Relaxed structures from a DFT study of La on Ge's site in GeSi3 (P-4m2)

They can include metastable forms and reference structures, such as a clean host or a free molecule. Learned potentials proposed many of the starting structures, and made any amorphous part.

A periodic cell (Ge11LaSi36, charge +2, atomic moments summing to 0.5 μB), relaxed in r2SCAN with forces of up to 0.14 eV/Å left:
48
Lattice="-3.8855 -7.7711 -5.4926 3.8855 -7.7711 5.4926 -7.7711 3.8855 5.4926" pbc="T T T"
La -3.839 -7.625 -4.416
Si -5.903 -5.749 -2.698
Si -1.97 -11.723 -1.417
Si -5.791 -7.769 -1.434
Si -1.962 -7.77 -1.44
Si -5.922 -3.831 -1.361
Si -1.977 -3.82 -1.387
Ge -3.875 -7.776 -0.014
Ge -7.93 -3.876 -0.015
Ge -3.929 -3.887 0
Si -7.792 -5.853 1.328
Si -7.79 -1.912 1.335
Si -3.889 -1.941 1.349
Si 0.011 -9.783 1.373
Si -3.875 -9.722 1.366
Si 0.009 -5.869 1.365
Si -3.882 -5.831 1.371
Si -0.005 -2.611 1.709
Si 0.007 -12.674 1.92
Si -5.842 -9.734 2.653
Si -1.941 -9.724 2.711
Si -5.841 -5.836 2.675
Si -1.932 -5.829 2.707
Si -5.843 -1.959 2.681
Si -9.665 -5.895 2.771
Si -2.001 -1.994 2.765
Si -9.628 -1.853 2.804
Si -5.995 -11.659 3.988
Si -5.769 -7.793 3.97
Si -1.883 -7.777 4.026
Si 2.13 -7.776 4.027
Si -5.829 -3.904 4.02
Si -5.812 -0.006 3.979
Si -1.957 -3.931 4.104
Ge -7.727 -7.799 5.309
Ge -3.853 -7.775 5.401
Ge 0.107 -7.778 5.423
Ge -7.751 -0.085 5.351
Ge -3.906 -0.013 5.408
Ge -7.747 -3.918 5.451
Ge -3.92 -3.906 5.463
Ge -0.004 -3.891 5.483
Si -3.889 -5.867 6.816
Si 0.002 -5.841 6.839
Si -3.893 -1.941 6.811
Si -5.792 -5.82 8.193
Si -1.962 -5.828 8.165
Si -5.807 -1.969 8.185

A periodic cell (Ge11LaSi36, charge -1), relaxed in r2SCAN with forces of up to 0.14 eV/Å left:
48
Lattice="-3.8855 -7.7711 -5.4926 3.8855 -7.7711 5.4926 -7.7711 3.8855 5.4926" pbc="T T T"
La -3.74 -7.791 -4.497
Si -5.901 -5.854 -2.75
Si -2.015 -11.685 -1.496
Si -5.819 -3.89 -1.464
Si -2.003 -3.837 -1.48
Si -5.842 -7.788 -1.417
Si -1.919 -7.746 -1.419
Ge -7.799 -3.869 -0.086
Ge -3.878 -7.778 -0.032
Ge -3.899 -3.902 -0.023
Si 0.016 -9.745 1.285
Si -7.75 -5.807 1.328
Si 0.014 -5.751 1.302
Si -7.755 -1.935 1.322
Si -3.893 -1.925 1.322
Si -3.878 -9.728 1.355
Si -3.876 -5.834 1.376
Si 0.026 -12.637 2.058
Si 0.06 -2.925 2.091
Si -5.821 -9.731 2.684
Si -1.914 -9.735 2.667
Si 1.908 -9.663 2.711
Si 1.918 -5.883 2.72
Si -5.825 -5.827 2.703
Si -1.914 -5.837 2.686
Si -5.818 -1.931 2.689
Si -9.588 -5.812 2.795
Si -2.008 -1.973 2.759
Si -9.6 -1.912 2.771
Si -5.932 -11.644 4.045
Si -5.841 -7.791 4.013
Si -1.947 -7.79 4.016
Si -5.823 -3.876 4.031
Si -5.833 0.033 4.005
Si 2.1 -7.779 4.127
Si -1.976 -3.921 4.069
Ge -7.809 -7.832 5.366
Ge -3.904 -7.757 5.428
Ge 0.032 -7.782 5.366
Ge -7.797 0.111 5.37
Ge -7.74 -3.86 5.462
Ge -3.911 -3.912 5.485
Ge -0.019 -3.899 5.46
Ge -3.93 -0.013 5.463
Si -0.019 -5.865 6.811
Si -3.913 -5.85 6.877
Si -3.91 -1.956 6.869
Si -1.931 -5.796 8.181

A periodic cell (Ge23LaSi72, charge +2, atomic moments summing to 0.5 μB), relaxed in r2SCAN with forces of up to 0.12 eV/Å left:
96
Lattice="7.7711 0 -10.9852 3.8855 11.6566 -5.4926 7.7711 3.8855 10.9852" pbc="T T T"
La 11.671 11.76 -15.376
Si 9.736 11.661 -12.366
Si 13.565 11.66 -12.366
Si 9.703 7.722 -12.318
Ge 11.65 7.766 -10.942
Ge 11.649 11.663 -10.941
Si 7.78 5.805 -9.577
Si 11.661 5.821 -9.559
Si 7.77 9.73 -9.569
Si 11.645 9.716 -9.552
Si 15.545 13.606 -9.568
Si 7.771 2.828 -9.078
Si 9.72 5.831 -8.224
Si 9.694 9.721 -8.22
Si 13.591 9.716 -8.225
Si 13.61 13.597 -8.222
Si 9.781 2.021 -8.146
Si 5.869 7.776 -6.932
Si 9.716 7.776 -6.882
Si 13.591 7.772 -6.894
Si 5.67 11.657 -6.915
Si 9.658 11.657 -6.874
Si 13.571 11.659 -6.881
Si 5.791 3.94 -6.802
Si 9.727 3.947 -6.804
Ge 7.771 7.757 -5.488
Ge 11.659 7.772 -5.483
Ge 15.523 11.644 -5.489
Ge 7.659 11.656 -5.498
Ge 11.616 11.656 -5.483
Ge 7.759 3.893 -5.442
Ge 11.688 3.902 -5.447
Si 3.876 1.919 -4.069
Si 3.883 5.794 -4.074
Si 7.774 5.841 -4.057
Si 11.67 5.845 -4.065
Si 7.754 9.707 -4.102
Si 11.64 9.719 -4.088
Si 15.534 9.708 -4.089
Si 11.65 13.601 -4.086
Si 15.532 13.6 -4.108
Si 7.766 1.951 -4.046
Si 3.861 9.025 -3.724
Si 13.589 9.714 -2.754
Si 17.482 9.72 -2.755
Si 13.595 13.593 -2.75
Si 5.809 1.933 -2.726
Si 5.826 5.819 -2.732
Si 9.727 5.828 -2.732
Si 13.62 5.806 -2.745
Si 5.866 9.653 -2.675
Si 9.695 9.709 -2.748
Si 17.409 13.547 -2.681
Si 9.707 13.594 -2.743
Si 1.998 3.875 -1.449
Si 5.846 3.88 -1.387
Si 9.756 3.89 -1.393
Si 13.775 3.88 -1.405
Si 9.702 7.771 -1.395
Si 13.551 7.763 -1.432
Si 9.707 11.65 -1.412
Si 13.6 11.653 -1.404
Si 5.832 7.719 -1.329
Ge 15.553 7.851 -0.154
Ge 3.897 3.894 0.003
Ge 7.803 3.881 0.006
Ge 11.756 3.882 -0.025
Ge 7.788 7.757 0.039
Ge 11.645 7.785 0.005
Ge 11.653 11.65 -0.015
Ge 7.78 11.663 -0.003
Ge 15.516 11.673 0.033
Si 3.879 1.951 1.397
Si 7.78 5.813 1.422
Si 11.659 5.831 1.383
Si 7.751 9.718 1.404
Si 11.651 9.724 1.405
Si 11.654 13.586 1.383
Si 9.703 9.712 2.734
Si 13.595 9.698 2.744
Si 9.731 13.603 2.744
Si 13.58 13.614 2.732
Si 5.834 5.822 2.758
Si 9.727 5.821 2.753
Si 13.527 5.907 2.83
Si 5.826 3.884 4.095
Si 9.71 3.879 4.081
Si 9.704 7.773 4.085
Si 9.669 11.656 4.068
Ge 11.656 11.517 5.371
Ge 7.77 3.879 5.489
Ge 11.638 3.882 5.486
Ge 11.604 7.741 5.536
Ge 7.762 7.776 5.478
Si 7.767 5.84 6.87
Si 9.692 5.805 8.221

A periodic cell (Ge11LaSi36, charge +2, atomic moments summing to 0.5 μB), relaxed in r2SCAN with forces of up to 0.23 eV/Å left:
48
Lattice="-3.8855 -7.7711 -5.4926 3.8855 -7.7711 5.4926 -7.7711 3.8855 5.4926" pbc="T T T"
Si -5.755 -5.85 -2.76
Si -5.786 -7.781 -1.399
Si -1.908 -7.757 -1.359
Si -5.867 -3.9 -1.411
Si -1.963 -3.896 -1.373
Si -1.881 -11.696 -1.293
Ge -3.866 -11.678 0.013
Ge -7.736 -7.795 -0.005
Ge -3.858 -7.804 0.01
Ge -7.839 -3.906 -0.021
Ge -3.917 -3.925 -0.014
La -0.956 -0.404 0.023
Si 0.122 -13.553 1.446
Si -3.877 -9.741 1.408
Si 0.042 -9.662 1.436
Si -3.871 -5.851 1.393
Si -7.722 -5.846 1.38
Si -7.727 -1.96 1.386
Si -3.853 -1.984 1.363
Si 0.044 -5.801 1.451
Si 0.115 -2.458 1.806
Si -1.934 -9.739 2.735
Si -5.802 -5.842 2.737
Si -1.941 -5.845 2.741
Si -5.784 -1.944 2.72
Si -5.803 -9.763 2.776
Si -1.951 -1.999 2.802
Si -9.621 -1.948 2.78
Si -9.554 -5.86 2.859
Si 0.994 -7.767 3.317
Si -5.84 -7.784 4.065
Si -2.06 -7.799 4.062
Si -1.938 -3.96 4.139
Si -5.788 -3.889 4.062
Si -5.76 -0.007 4.053
Si -5.978 -11.678 4.157
Ge -7.73 0.04 5.411
Ge -7.704 -7.781 5.537
Ge -3.947 -7.792 5.491
Ge -0.162 -7.781 5.474
Ge -7.706 -3.853 5.478
Ge -3.89 -3.905 5.506
Si -3.814 -5.865 6.881
Si 0.046 -5.845 6.902
Si -3.819 -1.96 6.883
Si -5.747 -5.902 8.191
Si -1.896 -5.817 8.247
Si -5.746 -1.855 8.207

A periodic cell (Ge11LaSi36, charge -1), relaxed in r2SCAN with forces of up to 0.17 eV/Å left:
48
Lattice="-3.8855 -7.7711 -5.4926 3.8855 -7.7711 5.4926 -7.7711 3.8855 5.4926" pbc="T T T"
Si -5.87 -5.768 -2.763
Si -2.015 -5.732 -2.743
Si -1.924 -9.697 -2.647
Si -1.98 -11.661 -1.377
Si -5.855 -7.686 -1.416
Si -1.96 -7.682 -1.434
Si -5.934 -3.837 -1.427
Si -2.013 -3.806 -1.426
Ge -0.054 -11.711 0.048
Ge -0.042 -7.758 0.011
Ge -7.787 -7.741 0.015
Ge -3.894 -7.716 -0.036
Ge -3.95 -3.846 -0.017
La -10.921 -4.582 0.071
Ge -7.753 -3.836 0.133
Si -3.927 -1.886 1.349
Si -0.048 -13.676 1.381
Si -3.94 -9.65 1.379
Si -0.06 -9.727 1.366
Si -7.793 -5.824 1.45
Si -3.916 -5.793 1.38
Si -0.035 -5.77 1.391
Si -7.834 -1.857 1.447
Si -0.071 -2.897 2.093
Si -1.998 -9.662 2.724
Si 1.862 -9.654 2.735
Si -5.884 -9.606 2.719
Si -1.978 -5.779 2.738
Si -5.85 -1.902 2.734
Si -5.836 -5.791 2.778
Si 1.887 -5.817 2.761
Si -2.061 -1.865 2.775
Si -4.878 -11.599 3.419
Si -1.942 -7.731 4.048
Si 2.068 -7.756 4.094
Si -5.882 -7.733 4.126
Si -5.869 -3.838 4.096
Si -2.002 -3.832 4.08
Si -5.82 0.045 4.06
Ge 0.053 -7.756 5.391
Ge -7.813 0 5.393
Ge -3.891 -7.746 5.466
Ge -3.93 -3.876 5.518
Ge -0.061 -3.848 5.501
Si -0.013 -5.84 6.831
Si -3.962 -5.825 6.894
Si -3.957 -1.92 6.901
Si -1.951 -5.854 8.142

A periodic cell (Ge23LaSi72, charge -1), relaxed in r2SCAN:
96
Lattice="7.7711 0 -10.9852 3.8855 11.6566 -5.4926 7.7711 3.8855 10.9852" pbc="T T T"
Si 9.707 7.789 -12.416
Si 9.705 11.7 -12.382
Si 13.586 11.698 -12.384
Ge 7.772 3.846 -10.95
Ge 11.634 7.776 -10.975
Ge 11.644 11.655 -10.976
Si 7.76 1.826 -9.648
Si 7.766 5.812 -9.578
Si 11.652 5.834 -9.569
Si 7.781 9.67 -9.618
Si 11.644 9.718 -9.56
Si 15.526 13.597 -9.589
Si 5.866 1.956 -8.261
Si 9.65 1.982 -8.237
Si 9.704 5.82 -8.233
Si 9.688 9.706 -8.232
Si 13.595 9.715 -8.234
Si 13.597 13.599 -8.23
Si 6.805 11.694 -7.552
Si 5.838 3.892 -6.913
Si 9.709 3.897 -6.87
Si 5.853 7.766 -6.916
Si 9.729 7.768 -6.896
Si 13.601 7.773 -6.892
Si 9.668 11.662 -6.898
Si 13.615 11.66 -6.885
Ge 3.907 3.872 -5.52
Ge 7.761 3.89 -5.481
Ge 11.654 3.889 -5.483
Ge 7.786 7.751 -5.492
Ge 11.662 7.76 -5.482
La 4.657 10.898 -5.457
Ge 11.657 11.649 -5.513
Ge 15.554 11.661 -5.488
Ge 7.835 11.677 -5.37
Si 7.756 1.95 -4.068
Si 3.852 1.956 -4.1
Si 3.889 5.818 -4.099
Si 7.766 5.824 -4.062
Si 11.667 5.827 -4.066
Si 7.788 9.679 -4.055
Si 11.666 9.717 -4.091
Si 15.545 9.713 -4.09
Si 11.655 13.59 -4.094
Si 15.524 13.627 -4.11
Si 3.864 8.732 -3.399
Si 5.794 1.95 -2.748
Si 5.817 5.84 -2.741
Si 9.716 5.831 -2.742
Si 13.595 5.786 -2.715
Si 5.888 9.698 -2.663
Si 9.734 9.709 -2.726
Si 13.604 9.694 -2.745
Si 13.592 13.588 -2.75
Si 17.419 13.65 -2.73
Si 1.925 3.921 -1.384
Si 5.838 3.893 -1.403
Si 9.733 3.892 -1.393
Si 5.832 7.758 -1.357
Si 9.718 7.766 -1.38
Si 13.621 7.753 -1.396
Si 13.605 11.642 -1.406
Si 9.709 11.665 -1.397
Si 13.737 3.881 -1.331
Ge 3.886 3.891 -0.004
Ge 7.783 3.881 0.001
Ge 11.708 3.891 -0.035
Ge 7.784 7.74 0.035
Ge 11.674 7.752 0.001
Ge 15.556 11.609 -0.025
Ge 7.761 11.652 -0.006
Ge 11.66 11.657 -0.006
Ge 15.536 15.529 0.006
Si 7.793 5.81 1.432
Si 11.674 5.815 1.411
Si 7.761 9.709 1.402
Si 11.65 9.712 1.396
Si 11.619 13.605 1.405
Si 3.862 1.998 1.469
Si 5.833 5.826 2.749
Si 9.705 9.706 2.736
Si 13.601 9.695 2.726
Si 9.674 13.644 2.748
Si 13.612 13.554 2.673
Si 5.836 1.955 2.757
Si 9.734 5.815 2.758
Si 9.682 11.675 4.044
Si 5.832 3.895 4.108
Si 9.723 3.875 4.092
Si 9.724 7.771 4.091
Ge 11.634 11.578 5.406
Ge 7.782 3.892 5.497
Ge 7.775 7.767 5.489
Si 7.74 5.837 6.907
Si 9.679 5.907 8.223
Si 9.718 9.724 8.224

A periodic cell (Ge11LaSi36, atomic moments summing to 0.4 μB), relaxed in r2SCAN with forces of up to 0.17 eV/Å left:
48
Lattice="-3.8855 -7.7711 -5.4926 3.8855 -7.7711 5.4926 -7.7711 3.8855 5.4926" pbc="T T T"
Si -5.847 -5.78 -2.763
Si -2.002 -5.738 -2.738
Si -1.911 -9.693 -2.649
Si -1.97 -11.667 -1.38
Si -5.851 -7.691 -1.401
Si -1.955 -7.683 -1.421
Si -5.865 -3.845 -1.424
Si -1.998 -3.812 -1.407
Ge -0.05 -11.715 0.048
Ge -0.034 -7.788 0.009
Ge -7.792 -7.747 0.007
Ge -3.888 -7.724 -0.029
La -10.933 -4.563 -0.002
Ge -3.922 -3.856 0.003
Ge -0.047 -3.923 -0.038
Ge -7.734 -3.831 0.071
Si -0.031 -13.681 1.385
Si -3.927 -9.657 1.384
Si -0.046 -9.74 1.379
Si -7.801 -5.817 1.414
Si -3.919 -5.8 1.387
Si -0.032 -5.839 1.398
Si -7.837 -1.861 1.419
Si -3.941 -1.896 1.354
Si -0.081 -2.699 2.015
Si -1.984 -9.667 2.733
Si 1.873 -9.652 2.746
Si -5.888 -9.575 2.696
Si -1.98 -5.79 2.741
Si -5.869 -1.899 2.734
Si -5.851 -5.783 2.764
Si 1.891 -5.827 2.761
Si -2.094 -1.879 2.809
Si -4.982 -11.581 3.431
Si -5.888 -7.717 4.122
Si -1.945 -7.736 4.064
Si 2.048 -7.748 4.105
Si -5.868 -3.837 4.091
Si -2.013 -3.85 4.101
Si -5.839 0.043 4.083
Ge 0.045 -7.758 5.411
Ge -3.898 -7.736 5.464
Ge -3.941 -3.877 5.521
Ge -0.052 -3.854 5.501
Si 0.006 -5.841 6.84
Si -3.962 -5.821 6.895
Si -3.963 -1.92 6.891
Si -1.945 -5.861 8.136

A periodic cell (Ge23LaSi72, atomic moments summing to 0.4 μB), relaxed in r2SCAN with forces of up to 0.11 eV/Å left:
96
Lattice="7.7711 0 -10.9852 3.8855 11.6566 -5.4926 7.7711 3.8855 10.9852" pbc="T T T"
Si 9.702 7.768 -12.39
Si 9.708 11.706 -12.384
Si 13.586 11.684 -12.392
Ge 11.65 7.769 -10.981
Ge 7.77 11.648 -10.979
Ge 11.648 11.651 -10.981
Ge 7.759 3.835 -10.944
Si 7.773 1.815 -9.651
Si 7.764 5.797 -9.575
Si 11.654 5.824 -9.576
Si 7.801 9.667 -9.63
Si 11.656 9.709 -9.575
Si 15.537 13.586 -9.593
Si 5.869 1.959 -8.275
Si 9.663 1.97 -8.245
Si 9.708 5.819 -8.235
Si 9.708 9.707 -8.24
Si 13.605 9.715 -8.243
Si 6.663 11.704 -7.521
Si 5.84 3.884 -6.918
Si 9.729 3.888 -6.881
Si 5.859 7.765 -6.893
Si 9.728 7.766 -6.904
Si 13.6 7.772 -6.905
Si 9.758 11.654 -6.902
Si 13.628 11.66 -6.906
Ge 7.772 3.881 -5.501
Ge 11.664 3.887 -5.48
Ge 7.795 7.75 -5.488
Ge 11.662 7.764 -5.493
La 4.629 10.932 -5.535
Ge 15.556 11.646 -5.488
Ge 11.7 11.651 -5.496
Ge 7.867 11.672 -5.441
Si 3.87 1.946 -4.096
Si 7.764 1.942 -4.09
Si 3.889 5.764 -4.095
Si 7.774 5.809 -4.083
Si 11.665 5.829 -4.082
Si 7.781 9.687 -4.085
Si 11.663 9.707 -4.097
Si 15.539 9.7 -4.089
Si 11.654 13.589 -4.091
Si 15.51 13.611 -4.121
Si 3.829 8.965 -3.517
Si 9.713 1.946 -2.753
Si 5.817 1.944 -2.75
Si 5.83 5.826 -2.749
Si 9.719 5.823 -2.747
Si 13.589 5.804 -2.728
Si 5.885 9.685 -2.665
Si 9.728 9.713 -2.733
Si 13.596 9.701 -2.742
Si 13.592 13.593 -2.746
Si 17.365 13.63 -2.684
Si 1.92 3.918 -1.373
Si 5.838 3.882 -1.405
Si 9.727 3.883 -1.401
Si 13.696 3.897 -1.354
Si 5.854 7.736 -1.358
Si 9.719 7.76 -1.396
Si 13.618 7.757 -1.403
Si 13.601 11.645 -1.407
Si 9.704 11.662 -1.405
Ge 3.888 3.891 -0.008
Ge 7.781 3.875 0.001
Ge 11.693 3.895 -0.029
Ge 7.799 7.739 0.037
Ge 11.672 7.762 -0.005
Ge 7.76 11.647 -0.009
Ge 11.655 11.648 -0.007
Ge 15.544 11.592 -0.009
Si 3.858 1.975 1.43
Si 7.786 5.799 1.424
Si 11.673 5.819 1.402
Si 7.775 9.706 1.399
Si 11.652 9.708 1.396
Si 11.624 13.596 1.393
Si 5.823 1.945 2.743
Si 5.832 5.823 2.748
Si 9.731 5.816 2.749
Si 9.715 9.714 2.744
Si 13.594 9.707 2.737
Si 13.623 13.535 2.659
Si 9.689 13.643 2.751
Si 5.83 3.883 4.094
Si 9.726 3.877 4.089
Si 9.722 7.766 4.08
Si 9.699 11.675 4.063
Ge 7.782 3.886 5.488
Ge 11.68 7.739 5.454
Ge 7.773 7.771 5.478
Ge 11.649 11.559 5.453
Si 7.731 5.832 6.882
Si 9.677 5.938 8.189
Si 9.714 9.718 8.231

A periodic cell (Ge11LaSi36, charge +2, atomic moments summing to 0.5 μB), relaxed in r2SCAN:
48
Lattice="-3.8855 -7.7711 -5.4926 3.8855 -7.7711 5.4926 -7.7711 3.8855 5.4926" pbc="T T T"
Si -5.849 -5.815 -2.761
Si -1.998 -5.787 -2.768
Si -1.922 -9.712 -2.662
Si -1.969 -11.685 -1.379
Si -5.851 -7.719 -1.384
Si -1.958 -7.712 -1.413
Si -5.798 -3.862 -1.435
Si -2 -3.841 -1.399
Ge -0.033 -11.675 0.012
Ge -0.024 -7.783 0
Ge -3.888 -7.718 -0.033
La -10.885 -4.581 -0.009
Ge -3.902 -3.868 0.018
Ge -0.056 -3.944 -0.006
Ge -7.696 -3.834 0.007
Si -0.059 -13.608 1.38
Si -0.017 -9.715 1.407
Si -3.893 -9.649 1.367
Si -0.027 -5.869 1.434
Si -7.813 -5.819 1.384
Si -3.923 -5.807 1.398
Si -7.831 -1.865 1.389
Si -3.95 -1.901 1.364
Si -0.117 -2.562 1.942
Si -1.962 -9.68 2.731
Si -5.871 -9.533 2.651
Si -5.866 -5.761 2.744
Si -1.988 -5.804 2.748
Si -5.884 -1.891 2.728
Si 1.907 -9.663 2.772
Si 1.907 -5.85 2.773
Si -2.128 -1.916 2.845
Si -5.13 -11.55 3.483
Si -5.873 -7.691 4.104
Si -1.95 -7.743 4.078
Si -2.023 -3.889 4.131
Si -5.87 -3.826 4.084
Si -5.852 0.05 4.105
Si 2.054 -7.73 4.172
Ge 0.033 -7.762 5.427
Ge -3.902 -7.729 5.461
Ge -3.955 -3.873 5.518
Ge -0.045 -3.859 5.494
Ge -3.911 0.015 5.494
Si -3.958 -5.809 6.892
Si 0.011 -5.832 6.85
Si -3.963 -1.925 6.885
Si -1.95 -5.853 8.129

A periodic cell (Ge23LaSi72, charge +2, atomic moments summing to 0.5 μB), relaxed in r2SCAN:
96
Lattice="7.7711 0 -10.9852 3.8855 11.6566 -5.4926 7.7711 3.8855 10.9852" pbc="T T T"
Si 9.708 7.756 -12.363
Si 9.705 11.716 -12.36
Si 13.587 11.67 -12.383
Ge 11.661 7.757 -10.974
Ge 11.653 11.653 -10.98
Si 7.709 1.851 -9.674
Si 7.762 5.799 -9.56
Si 11.657 5.821 -9.57
Si 7.841 9.674 -9.631
Si 11.678 9.71 -9.588
Si 15.557 13.613 -9.563
Si 9.656 1.913 -8.291
Si 9.712 5.801 -8.238
Si 9.742 9.683 -8.247
Si 13.61 9.712 -8.242
Si 13.613 13.602 -8.235
Si 6.486 11.754 -7.468
Si 5.85 3.89 -6.919
Si 9.71 3.855 -6.911
Si 5.855 7.785 -6.872
Si 9.734 7.751 -6.899
Si 13.595 7.774 -6.904
Si 9.8 11.635 -6.918
Si 13.621 11.658 -6.904
Ge 7.781 3.87 -5.506
Ge 11.654 3.872 -5.496
Ge 7.801 7.738 -5.492
Ge 11.664 7.763 -5.491
La 4.665 10.888 -5.51
Ge 11.705 11.649 -5.482
Ge 7.875 11.672 -5.504
Ge 15.543 11.651 -5.484
Si 7.783 1.945 -4.088
Si 3.905 1.955 -4.096
Si 3.901 5.745 -4.062
Si 7.782 5.803 -4.085
Si 11.651 5.824 -4.094
Si 7.759 9.688 -4.11
Si 11.65 9.71 -4.092
Si 15.531 9.715 -4.085
Si 11.647 13.596 -4.089
Si 15.496 13.611 -4.111
Si 3.779 9.079 -3.556
Si 17.479 9.721 -2.755
Si 5.844 1.935 -2.743
Si 5.847 5.791 -2.741
Si 9.723 5.82 -2.745
Si 13.591 5.823 -2.737
Si 9.704 9.723 -2.744
Si 13.586 9.716 -2.743
Si 13.58 13.599 -2.742
Si 5.87 9.653 -2.649
Si 17.324 13.628 -2.641
Si 1.928 3.938 -1.362
Si 5.846 3.865 -1.386
Si 9.725 3.886 -1.397
Si 9.711 7.77 -1.407
Si 13.593 7.778 -1.409
Si 9.703 11.667 -1.401
Si 13.592 11.658 -1.402
Si 13.662 3.949 -1.333
Si 5.864 7.696 -1.343
Ge 3.892 3.891 -0.006
Ge 7.79 3.88 0.011
Ge 11.681 3.901 -0.004
Ge 7.808 7.749 0.037
Ge 15.513 7.736 0.013
Ge 11.654 7.771 -0.008
Ge 15.53 11.595 0.004
Ge 7.773 11.663 0.004
Ge 11.65 11.655 -0.003
Ge 15.531 15.536 0.007
Si 3.861 1.96 1.401
Si 7.777 5.811 1.429
Si 11.642 5.838 1.406
Si 7.774 9.72 1.404
Si 11.642 9.719 1.397
Si 11.638 13.615 1.392
Si 13.643 13.546 2.642
Si 5.816 1.937 2.737
Si 13.605 5.835 2.71
Si 9.713 9.721 2.745
Si 13.578 9.718 2.736
Si 5.828 5.822 2.752
Si 9.717 5.825 2.759
Si 9.734 13.647 2.79
Si 5.817 3.879 4.087
Si 9.713 3.886 4.094
Si 9.71 7.778 4.088
Si 9.694 11.673 4.09
Ge 11.679 7.752 5.445
Ge 7.767 3.891 5.48
Ge 7.763 7.787 5.477
Ge 11.638 11.548 5.489
Si 7.727 5.845 6.865
Si 9.682 5.997 8.151

A periodic cell (Ge11LaSi36, charge +2, net moment 1 μB), relaxed in HSE06 with forces of up to 0.10 eV/Å left:
48
Lattice="-3.8855 -7.7711 -5.4926 3.8855 -7.7711 5.4926 -7.7711 3.8855 5.4926" pbc="T T T"
La -3.841 -7.639 -4.383
Si -5.908 -5.75 -2.691
Si -1.978 -11.723 -1.416
Si -5.788 -7.774 -1.432
Si -1.972 -7.771 -1.443
Si -5.929 -3.828 -1.357
Si -1.977 -3.816 -1.384
Ge -3.876 -7.779 -0.01
Ge -7.948 -3.876 -0.02
Ge -3.931 -3.892 -0.006
Si -7.787 -5.847 1.329
Si -7.794 -1.916 1.331
Si -3.888 -1.938 1.337
Si 0.005 -9.765 1.367
Si -3.88 -9.722 1.371
Si 0.01 -5.876 1.368
Si -3.882 -5.832 1.369
Si -0.008 -2.628 1.7
Si 0 -12.681 1.908
Si -5.843 -9.732 2.667
Si -1.944 -9.722 2.713
Si -5.84 -5.831 2.678
Si -1.932 -5.824 2.707
Si -5.842 -1.961 2.67
Si -9.668 -5.893 2.764
Si -2.003 -1.996 2.761
Si -9.635 -1.854 2.801
Si -6.012 -11.664 3.987
Si -5.759 -7.787 3.977
Si -1.872 -7.773 4.028
Si 2.149 -7.779 4.033
Si -5.829 -3.897 4.019
Si -5.797 -0.013 3.976
Si -1.957 -3.93 4.108
Ge -7.727 -7.781 5.307
Ge -7.741 -0.106 5.34
Ge -3.841 -7.776 5.405
Ge 0.122 -7.773 5.417
Ge -7.753 -3.911 5.441
Ge -3.899 -0.01 5.415
Ge -3.923 -3.904 5.464
Ge -0.007 -3.885 5.485
Si -3.887 -5.865 6.817
Si 0.004 -5.839 6.835
Si -3.887 -1.942 6.816
Si -5.797 -5.819 8.19
Si -1.958 -5.833 8.167
Si -5.805 -1.972 8.187

A periodic cell (Ge11LaSi36, charge +2, net moment 1 μB), relaxed in DD-RSH-CAM:
48
Lattice="-3.8855 -7.7711 -5.4926 3.8855 -7.7711 5.4926 -7.7711 3.8855 5.4926" pbc="T T T"
La -3.84 -7.636 -4.374
Si -5.908 -5.753 -2.693
Si -1.98 -11.723 -1.421
Si -5.787 -7.774 -1.436
Si -1.969 -7.769 -1.449
Si -5.933 -3.829 -1.361
Si -1.979 -3.813 -1.39
Ge -3.874 -7.78 -0.009
Ge -7.955 -3.878 -0.021
Ge -3.933 -3.893 -0.006
Si -7.788 -5.847 1.334
Si -7.795 -1.916 1.333
Si -3.889 -1.937 1.34
Si 0.007 -9.767 1.368
Si -3.88 -9.722 1.379
Si 0.012 -5.876 1.371
Si -3.881 -5.833 1.375
Si -0.009 -2.635 1.702
Si -0.001 -12.673 1.917
Si -5.844 -9.737 2.669
Si -1.941 -9.724 2.712
Si -5.841 -5.831 2.677
Si -1.93 -5.823 2.706
Si -5.843 -1.961 2.669
Si -9.669 -5.891 2.763
Si -2.004 -1.992 2.759
Si -9.634 -1.853 2.8
Si -6.026 -11.663 3.994
Si -5.757 -7.789 3.967
Si -1.869 -7.774 4.02
Si 2.162 -7.779 4.04
Si -5.829 -3.897 4.012
Si -5.794 -0.012 3.966
Si -1.957 -3.929 4.102
Ge -7.725 -7.786 5.302
Ge -7.74 -0.108 5.333
Ge -3.839 -7.776 5.401
Ge 0.126 -7.773 5.415
Ge -7.752 -3.912 5.442
Ge -3.899 -0.011 5.415
Ge -3.924 -3.902 5.465
Ge -0.008 -3.885 5.487
Si -3.886 -5.865 6.821
Si 0.002 -5.841 6.84
Si -3.889 -1.942 6.824
Si -5.796 -5.814 8.191
Si -1.959 -5.826 8.17
Si -5.805 -1.977 8.192
